Computed values

An isolated sheet of cadmium iron cobalt bromide Cd2FeCoBr8 was studied in HSE06, where its largest atomic spin magnetic moment equals 3.647 μB.